First-principles data

crystal & space group & case & functional & density of states within about 0.4 eV of the Fermi level [states/eV per atom] \\
\hline
PtPdGe4 & R-3m & neutral germanium on the palladium site, 24-atom host supercell & DFT (r2SCAN) & 0.375 \\
MgZrAl & P-62m & - & hybrid DFT (HSE06) & 0.433 \\